First-principles data

When the gas-phase dissociative ionization e⁻ + Nb(O)Et3 → Nb(O)Et2⁺ + C2H5 + 2 e⁻ is calculated with ωB97M-V//ωB97X-D3(BJ) (remark: not checked against measurements), the thermochemical threshold energy at 0 K is 9.06 eV.
When the gas-phase ion-pair formation e⁻ + Co(CO)(NO)(thf) → Co(CO)(thf)⁺ + NO⁻ + e⁻ (thf: tetrahydrofuran) is calculated with PBE0-D3(BJ)//ωB97X-D3(BJ) (remark: not checked against measurements), the thermochemical threshold energy at 0 K is 7.27 eV.
When the gas-phase dissociative electron attachment e⁻ + TiPh(OMe)3 → TiPh(OMe)2⁻ + OCH3 is calculated with r2SCAN-D4//ωB97X-D3(BJ) (remark: not checked against measurements), the thermochemical threshold energy at 0 K is 3.78 eV.
We ran ωB97M-V//ωB97X-D3(BJ) on the gas-phase ion-pair formation e⁻ + Se(NH2)(NEt2) → Se(NEt2)⁺ + NH2⁻ + e⁻ (remark: not checked against measurements) and found that its thermochemical threshold energy at 0 K is 9.04 eV.
When the gas-phase dissociative electron attachment e⁻ + PtCpMe3 → PtMe3 + Cp⁻ is calculated with r2SCAN-D4//ωB97X-D3(BJ) (remark: not checked against measurements), the thermochemical threshold energy at 0 K is 1.31 eV.
When the gas-phase dipolar dissociation e⁻ + ZrF₄(NH₃) → ZrF₄⁻ + NH₃⁺ + e⁻ is calculated with CCSD(T)//ωB97X-D3(BJ) (remark: not checked against measurements), the thermochemical threshold energy at 0 K is 10.56 eV.
We ran B2GP-PLYP-D3(BJ)//ωB97X-D3(BJ) on the gas-phase ion-pair formation e⁻ + Ti(OMe)3(OSiMe3) → Ti(OMe)2(OSiMe3)⁺ + OCH3⁻ + e⁻ (remark: not checked against measurements) and found that its thermochemical threshold energy at 0 K is 9.09 eV.
When the gas-phase dissociative electron attachment e⁻ + PtCl2(PMe3) → PtCl2⁻ + PMe3 is calculated with ωB97M-V//ωB97X-D3(BJ) (remark: not checked against measurements), the thermochemical threshold energy at 0 K is -0.59 eV.
We ran CCSD(T)//ωB97X-D3(BJ) on the gas-phase dissociative ionization e⁻ + Sb(SMe)3 → Sb(SMe)2⁺ + SMe + 2 e⁻ (remark: not checked against measurements) and found that its thermochemical threshold energy at 0 K is 9.25 eV.
We ran ωB97M-V//ωB97X-D3(BJ) on the gas-phase dissociative electron attachment e⁻ + GaCl2(hfac) → GaCl(hfac) + Cl⁻ (hfac: hexafluoroacetylacetonato) (remark: not checked against measurements) and found that its thermochemical threshold energy at 0 K is 0.80 eV.
When the gas-phase ion-pair formation e⁻ + YCl3(SMe2) → YCl2(SMe2)⁺ + Cl⁻ + e⁻ is calculated with CCSD(T)//ωB97X-D3(BJ) (remark: not checked against measurements), the thermochemical threshold energy at 0 K is 7.65 eV.
We ran ωB97M-V//ωB97X-D3(BJ) on the gas-phase ion-pair formation e⁻ + PMe2(tBu) → PMe2⁻ + tBu⁺ + e⁻ (remark: not checked against measurements) and found that its thermochemical threshold energy at 0 K is 8.83 eV.